Relaxed structures from a DFT study of the aqueous equilibrium [CoCl4(H2O)2]⁻ ⇌ [CoCl4(OH)]²⁻ + H2O + H⁺

They can include metastable forms and fragments. Learned potentials proposed many of the starting structures.

A dissolved species with 12 outer waters (4 Cl, 1 Co, 27 H and 14 O atoms, charge -2, singlet), relaxed in B3LYP-D4 in a continuum of water:
46
pbc="F F F"
Co 0.986 -0.865 0.398
Cl 0.326 -2.983 -0.192
Cl -1.184 -0.376 1.085
Cl 0.58 -0.103 -1.772
Cl 1.55 -1.521 2.51
O 2.774 -1.244 -0.152
O 1.549 0.972 0.84
H 2.778 -1.116 -1.114
H 2.525 0.978 0.992
H 1.146 1.381 1.659
O 3.518 -3.74 0.235
H 2.668 -4.204 0.284
H 3.235 -2.78 0.115
O 0.595 2.361 2.903
H -0.042 1.814 3.414
H 0.049 2.981 2.366
O -0.861 3.926 1.15
H -0.666 3.604 0.229
H -0.825 4.894 1.112
O 4.267 0.581 0.957
H 4.56 0.266 1.825
H 3.822 -0.212 0.523
O -0.568 2.895 -1.345
H -0.102 2.034 -1.364
H -1.515 2.651 -1.493
O -3.231 2.104 -1.528
H -3.082 1.156 -1.75
H -3.309 2.129 -0.547
O -2.991 -0.865 -4.999
H -2.831 -0.727 -4.034
H -3.593 -0.149 -5.251
O -2.522 -0.486 -2.309
H -2.741 -1.285 -1.77
H -1.56 -0.366 -2.154
O -2.804 -2.777 -0.776
H -3.239 -2.511 0.049
H -1.85 -2.817 -0.537
O -1.091 0.503 4.124
H -1.126 0.057 3.249
H -1.994 0.825 4.271
O 4.81 -4.445 -2.076
H 5.603 -4.926 -1.798
H 4.351 -4.208 -1.23
O -3.063 2.222 1.287
H -2.5 1.422 1.288
H -2.404 2.95 1.327

A dissolved species with 12 outer waters (4 Cl, 1 Co, 27 H and 14 O atoms, charge -2, singlet), relaxed in B3LYP-D4 in a continuum of water:
46
pbc="F F F"
Co 0.576 -0.797 -0.425
Cl 0.991 -2.994 0.062
Cl -1.583 -0.956 0.443
Cl -0.154 -1.374 -2.56
Cl 1.372 -0.108 1.615
O 2.322 -0.594 -1.15
O 0.234 1.085 -0.903
H 2.321 -1.079 -1.988
H 1.078 1.594 -0.854
H -0.436 1.583 -0.353
O -1.574 -4.163 -2.078
H -1.06 -3.341 -2.24
H -1.199 -4.502 -1.25
O 4.554 -0.941 0.249
H 3.698 -0.857 -0.263
H 4.334 -1.59 0.951
O -0.866 1.765 2.91
H -0.131 1.237 2.529
H -1.476 1.073 3.249
O 4.69 1.691 0.976
H 4.698 0.717 0.776
H 5.579 2 0.746
O -3.178 -0.199 -2.717
H -2.212 -0.354 -2.68
H -3.536 -1.025 -2.322
O -2.342 -0.547 3.498
H -3.309 -0.478 3.499
H -2.113 -0.797 2.577
O 2.823 1.993 -1.161
H 2.748 1.001 -1.273
H 3.435 2.078 -0.399
O -3.842 1.771 -0.89
H -3.593 1.057 -1.531
H -4.491 1.356 -0.302
O -3.745 -2.554 -1.256
H -3.175 -2.094 -0.605
H -3.129 -3.228 -1.621
O -0.678 5.076 -0.353
H -1.032 4.202 -0.058
H -1.284 5.727 0.028
O -1.547 2.579 0.383
H -1.472 2.3 1.328
H -2.412 2.256 0.03
O 3.517 -2.903 2.03
H 2.693 -2.896 1.493
H 3.909 -3.773 1.86
